1. gaseous SbCl2(NCO), name: dichloro(isocyanato)antimony: binary-encounter-Bethe (BEB) theory on Hartree-Fock orbitals with an ωB97M-V threshold (remark: this method missed its lab check) peak total electron-impact ionization cross section 13.4 Å²